HSE06 + SOC predicts that PdTeI2 (space group P-1) has an intrinsic thermopower along the second most conductive direction at 300 K of 39 uV/K, an intrinsic thermopower along the second most conductive direction at 600 K of -10 uV/K and an intrinsic thermopower along the second most conductive direction at 900 K of -28 uV/K.
r2SCAN + SOC predicts that Li2UO4 (space group Pnma) has a Seebeck coefficient at zero doping and T = 900 K of 967 uV/K.